Calculated properties

## In$_{2}$CdSeTe$_{3}$ in #1, neutral antisite In on the Se sublattice, 35-atom simulation cell, with respect to the elemental phases
PET-OMat-S (machine-learned potential) results
formation energy E$_{f}$: 2.1 eV

## TiHf$_{3}$C$_{2}$N$_{2}$ in #123, neutral antisite N on the C sublattice (next to 6 Hf), 32-atom simulation cell, with respect to the elemental phases
DFT (PBEsol) results
formation energy E$_{f}$: -1.8 eV

## HgCd$_{5}$Se$_{4}$Te$_{2}$ in #8, neutral antisite Se on the Te sublattice (next to 4 Cd), 36-atom simulation cell, with respect to the elemental phases
HSE06 hybrid DFT results
formation energy E$_{f}$: -0.4 eV

## Ti2Mn2Ir2ZnAl in P-4m2, neutral Ti vacancy (site 2 of 2), 32-atom cell, from the pure elements
DFT (PBEsol) results
formation energy E$_{f}$: 3.1 eV

## AlZnBaSi$_{2}$ in #119, neutral Ba-site vacancy, 25-atom simulation cell, with respect to the elemental phases
r²SCAN+SOC results
formation energy E$_{f}$: 2.1 eV

## HgIn$_{4}$Te$_{3}$ in #13, neutral In-site vacancy (next to 1 Hg and 5 Te), 32-atom simulation cell, with respect to the elemental phases
SevenNet-0 (machine-learned potential) results
formation energy E$_{f}$: 0.2 eV

## TaMo3Si2Ge6 in Pm, neutral Mo vacancy (next to 7 Ge and 2 Si), 24-atom cell, from the pure elements
SevenNet-0 (machine-learned potential) results
formation energy E$_{f}$: 1.4 eV

## In$_{2}$PSb in #6, neutral Sb-site vacancy (site 2 of 3), 24-atom simulation cell, with respect to the elemental phases
DFT-LDA results
remark: doubtful: it includes the strain energy of another functional's geometry
formation energy E$_{f}$: 2.6 eV

## Sn$_{2}$Pb$_{5}$S$_{5}$Se$_{2}$ in #8, neutral antisite Se on the S sublattice (site 2 of 5), 42-atom simulation cell, with respect to the elemental phases
DFT (PBEsol) results
formation energy E$_{f}$: 0.1 eV

## V$_{4}$ZrHf in #216, neutral antisite Zr on the vanadium sublattice, 24-atom simulation cell, with respect to the elemental phases
r²SCAN+SOC results
remark: doubtful: it includes the strain energy of another functional's geometry
formation energy E$_{f}$: 0.5 eV

## dititanium carbide (Ti$_{2}$C) in #164, neutral interstitial Ti, 27-site supercell, μ_Ti at the Ti-rich limit
PET-OMat-S (machine-learned potential) results
formation energy E$_{f}$: 3.5 eV

## Zn$_{2}$Ni$_{9}$Ti in #123, neutral Zn-site vacancy, 48-atom simulation cell, with respect to the elemental phases
r²SCAN+rVV10 results
remark: doubtful: it includes the strain energy of another functional's geometry
formation energy E$_{f}$: 2.6 eV

## Ti$_{2}$Ca$_{2}$BaH$_{14}$ in #139, neutral H-site vacancy (2-fold site), 38-atom simulation cell, with respect to the elemental phases
DFT (PBEsol) results
formation energy E$_{f}$: 0.9 eV

## LaPd4Ag2 in I4/mmm, neutral Ag vacancy, 28-atom cell, from the pure elements
HSE06 hybrid DFT results
remark: doubtful: it includes the strain energy of another functional's geometry
formation energy E$_{f}$: 1.4 eV

## TiZr$_{5}$N$_{6}$ in #164, neutral O interstitial, 36-atom simulation cell, with respect to the elemental phases
DFT-LDA results
remark: doubtful: it includes the strain energy of another functional's geometry
formation energy E$_{f}$: -1.3 eV

## ScMnAlS4 in Imma, neutral Sc-on-Mn antisite, 28-atom cell, from the pure elements
MACE-MPA-0 (machine-learned potential) results
formation energy E$_{f}$: -2.9 eV

## InSc$_{2}$Mg in #63, neutral antisite Sc on the In sublattice, 32-atom simulation cell, with respect to the elemental phases
SG4 results
remark: doubtful: it includes the strain energy of another functional's geometry
formation energy E$_{f}$: 1.9 eV

## CoMo$_{5}$Nb$_{6}$ in #12, neutral Mo-site vacancy (site 2 of 3), 24-atom simulation cell, with respect to the elemental phases
r²SCAN-L results
remark: doubtful: it includes the strain energy of another functional's geometry
formation energy E$_{f}$: 2.7 eV

## Sn4Ge4SeTe7 in P1, neutral Te-on-Ge antisite (site 2 of 4), 32-atom cell, from the pure elements
MACE-MPA-0 (machine-learned potential) results
formation energy E$_{f}$: 0.6 eV

## AlLa$_{2}$Si$_{2}$ in #127, neutral La-site vacancy, 30-atom simulation cell, with respect to the elemental phases
BEEF-vdW results
remark: doubtful: it includes the strain energy of another functional's geometry
formation energy E$_{f}$: 3.3 eV

## TiZr$_{2}$C$_{2}$ in #12, neutral Ti-site vacancy, 30-atom simulation cell, with respect to the elemental phases
r²SCAN+SOC results
remark: doubtful: it includes the strain energy of another functional's geometry
formation energy E$_{f}$: 4.6 eV

## Pd$_{12}$VY$_{3}$ in #123, neutral antisite Y on the Pd sublattice (site 2 of 5), 32-atom simulation cell, with respect to the elemental phases
r²SCAN+rVV10 results
formation energy E$_{f}$: -0.4 eV

## SnSi$_{6}$C$_{2}$Ge$_{5}$ in #1, neutral Si-site vacancy (site 2 of 6), 28-atom simulation cell, with respect to the elemental phases
PET-MAD-S 1.6 (machine-learned potential) results
remark: doubtful: a label or description may not fit the structure that was computed
formation energy E$_{f}$: 0.9 eV

## Al$_{10}$MgO$_{16}$ in #160, neutral antisite Mg on the Al sublattice (site 3 of 6), 27-atom simulation cell, with respect to the elemental phases
r2SCAN meta-GGA results
formation energy E$_{f}$: 3.0 eV

## MgAuF5 in P-1, neutral Mg interstitial, 28-atom cell, from the pure elements
r²SCAN+D3(BJ) results
formation energy E$_{f}$: -5.4 eV

## Al$_{3}$Cu$_{3}$Pt$_{4}$ in #1, neutral Pt-site vacancy (next to 3 Al, 5 Cu and 3 Pt), 30-atom simulation cell, with respect to the elemental phases
PET-MAD-S 1.6 (machine-learned potential) results
formation energy E$_{f}$: 2.0 eV

## Hf2Zr2Al3 in Cmmm, neutral Hf-on-Al antisite (site 1 of 2), 28-atom cell, from the pure elements
DFT-LDA results
remark: doubtful: it includes the strain energy of another functional's geometry
formation energy E$_{f}$: 1.8 eV

## Tl$_{2}$LaP$_{2}$S$_{7}$ in #12, neutral Cu interstitial, 24-atom simulation cell, with respect to the elemental phases
r2SCAN meta-GGA results
formation energy E$_{f}$: 1.5 eV

## Rh$_{6}$HfSb in #123, neutral C interstitial, 32-atom simulation cell, with respect to the elemental phases
HSE06 hybrid DFT results
remark: doubtful: it includes the strain energy of another functional's geometry
formation energy E$_{f}$: -0.2 eV

## Ti2PdCu2 in P4/nmm, neutral Ti vacancy (10-fold site), 40-atom cell, from the pure elements
GAM results
remark: doubtful: it includes the strain energy of another functional's geometry
formation energy E$_{f}$: 2.2 eV

## TiPdNi4 in F-43m, neutral Pd vacancy, 24-atom cell, from the pure elements
DFT (PBEsol) results
formation energy E$_{f}$: 2.6 eV

## TiHfS$_{2}$Se$_{2}$ in #12, neutral antisite Hf on the Ti sublattice, 36-atom simulation cell, with respect to the elemental phases
MACE-MPA-0+D3(BJ) (machine-learned potential) results
formation energy E$_{f}$: -0.7 eV